DFT results

Within PET-OMat-S (machine-learned potential), CoAgCu2 (space group Pmm2) (+1.6% uniaxial strain along [001], other dimensions held) is found to have an energy relative to the unstrained cell of 1.619 meV/atom and a uniaxial stress, positive in tension of 2.419 GPa.
Within GGA-PBEsol, BaO6BrCl (space group Cc) (+2.4% biaxial strain in the (010) plane, other dimensions held) is found to have an energy relative to the unstrained cell of 2.918 meV/atom and a mean in-plane stress, positive in tension of 1.361 GPa.